DFT results

Sb2SSeTe (R3m), sheet, 3 layers by PBE+D3(BJ) → energy of cleavage 0.43 J m⁻²